Q: What does optB88-vdW//r2SCAN+rVV10 give for Mo(CO)6 adsorbed on a full inhibitor layer of iodoethane (bound by EtI + H* → C2H5* + HI; 4.5 per nm²) on amorphous Al2O3 with 7.2 OH per nm² (1.11 nm² cell) (remark: not checked against measurements; one patch of a glass that a learned potential made; the slab has a lower form)?
A: The molecular adsorption energy (negative if bound) is -0.80 eV.

Task: estimate the r2SCAN+rVV10 result for tetrakis(dimethylamido)molybdenum adsorbed on a full inhibitor layer of aniline (bound by aniline → C6H6N* + ½ H2; 2.6 per nm²) on bare Mo(110) surface (simulation cell cross-section 1.54 nm²) (remark: not checked against measurements).
Answer: molecular adsorption energy (negative if bound) -0.76 eV

Task: estimate the r2SCAN+rVV10 result for MoCl5 adsorbed on clean TiN(100) (simulation cell cross-section 1.16 nm²) (remark: not checked against measurements).
Answer: molecular adsorption energy (negative if bound) -6.57 eV

Q: What does r2SCAN+rVV10 give for dicarbonyl(cyclopentadienyl)(ethyl)ruthenium adsorbed on a full inhibitor layer of (dimethylamino)trimethylsilane (bound by SiMe3(NMe2) + H* → SiC3H9* + C2H7N; 2.8 per nm²) on amorphous SiO2 surface with an OH density of 4.1 nm⁻² (simulation cell cross-section 1.45 nm²) (remark: not checked against measurements; one patch of a glass that a learned potential made; the slab has a lower form)?
A: The molecular adsorption energy (negative if bound) is -0.60 eV.

Task: estimate the HSE06-D3(BJ)//r2SCAN+rVV10 result for bis(cyclopentadienyl)dimethylhafnium adsorbed on a full inhibitor layer of trimethoxy(propyl)silane (bound by Si(nPr)(OMe)3 + H* → SiC5H13O2* + CH4O; 2.5 per nm²) on amorphous HfO2 surface with an OH density of 6.7 nm⁻² (simulation cell cross-section 1.19 nm²) (remark: not checked against measurements; one patch of a glass that a learned potential made).
Answer: molecular adsorption energy (negative if bound) -0.73 eV

Q: What does r2SCAN+rVV10 give for trimethylaluminium adsorbed on a full inhibitor layer of butanethiol (bound by BuSH → C4H9S* + ½ H2; 6.1 per nm²), less one molecule per cell, on bare Cu(111) surface (simulation cell cross-section 1.48 nm²) (remark: not checked against measurements)?
A: The molecular adsorption energy (negative if bound) is -0.55 eV.

Task: estimate the r2SCAN+rVV10 result for bis(ethylcyclopentadienyl)ruthenium adsorbed on a full inhibitor layer of trimethylamine (bound by NMe3 → C3H8N* + ½ H2; 3.2 per nm²) on bare Ru(0001) (1.57 nm² cell) (remark: not checked against measurements).
Answer: molecular adsorption energy (negative if bound) -0.83 eV

Task: estimate the rev-vdW-DF2//r2SCAN+rVV10 result for tricarbonyl(trimethylenemethane)ruthenium adsorbed on a full inhibitor layer of acetic acid (bound by AcOH + OH* → C2H3O2* + H2O; 4.1 per nm²), less one molecule per cell, on amorphous TiO2 surface with an OH density of 4.1 nm⁻² (simulation cell cross-section 1.46 nm²) (remark: not checked against measurements; one patch of a glass that a learned potential made).
Answer: molecular adsorption energy (negative if bound) -0.69 eV

Q: What does HSE06-D3(BJ)//r2SCAN+rVV10 give for MoCl5 adsorbed on a full inhibitor layer of CF3COOH (bound by CF3COOH + NH2* → C2O2F3* + NH3; 3.4 per nm²), less one molecule per cell, on NH2/NH-terminated amorphous Si3N4 (4.3 NH2/nm², 4.3 NH/nm²) (simulation cell cross-section 1.16 nm²) (remark: not checked against measurements; one patch of a glass that a learned potential made; the slab has a lower form)?
A: The molecular adsorption energy (negative if bound) is -1.14 eV.

Task: estimate the optB88-vdW//r2SCAN+rVV10 result for SiHCl3 adsorbed on (110)-oriented silicon terminated with one hydrogen per topmost surface atom (simulation cell cross-section 1.25 nm²) (remark: not checked against measurements).
Answer: molecular adsorption energy (negative if bound) -0.41 eV

Q: What does HSE06-D3(BJ)//r2SCAN+rVV10 give for tetrakis(dimethylamido)molybdenum adsorbed on amorphous MoO3 with 4.1 OH per nm² (a model of molybdenum's native oxide) (1.46 nm² cell) (remark: not checked against measurements; one patch of a glass that a learned potential made)?
A: The molecular adsorption energy (negative if bound) is -3.05 eV.

Q: What does optB88-vdW//r2SCAN+rVV10 give for H2 adsorbed on a full inhibitor layer of pyridine (bound by pyridine → C5H4N* + ½ H2; 4.7 per nm²) on bare W(110) surface (simulation cell cross-section 1.48 nm²) (remark: r2SCAN+rVV10 missed its lab check on layers' densities and losses)?
A: The molecular adsorption energy (negative if bound) is -0.08 eV.

Q: What does r2SCAN+rVV10 give for tricarbonyl(trimethylenemethane)ruthenium adsorbed on a full inhibitor layer of ethanol (bound by EtOH → C2H5O* + ½ H2; 4.2 per nm²) on bare Pt(111) surface (simulation cell cross-section 1.67 nm²) (remark: not checked against measurements; the reference layer relaxed to a lower form)?
A: The molecular adsorption energy (negative if bound) is -0.52 eV.

Q: What does r2SCAN+rVV10 give for H2 adsorbed on a full inhibitor layer of bis(dimethylamino)dimethylsilane (bound by SiMe2(NMe2)2 + H* → SiC4H12N* + C2H7N; 1.4 per nm²) on Cu2O(100) with 5.6 bridging OH per nm² (a model of copper's native oxide) (1.43 nm² cell) (remark: this method missed its lab check on layers' densities and losses)?
A: The molecular adsorption energy (negative if bound) is -0.07 eV.

Task: estimate the optB88-vdW//r2SCAN+rVV10 result for MoO2Cl2 adsorbed on a full inhibitor layer of (dimethylamino)trimethylsilane (bound by SiMe3(NMe2) + H* → SiC3H9* + C2H7N; 2.5 per nm²) on a-Si2N2O surface with 1.7 NH2 nm⁻², 3.4 OH nm⁻² and 3.4 NH nm⁻² (simulation cell cross-section 1.18 nm²) (remark: not checked against measurements; one patch of a glass that a learned potential made; the slab has a lower form).
Answer: molecular adsorption energy (negative if bound) -0.55 eV

Task: estimate the optB88-vdW//r2SCAN+rVV10 result for acetylacetone (enol) adsorbed on amorphous WO3 with an OH density of 4.1 nm⁻², as a model of native W oxide (simulation cell cross-section 1.46 nm²) (remark: not checked against measurements; one patch of a glass that a learned potential made).
Answer: molecular adsorption energy (negative if bound) -1.18 eV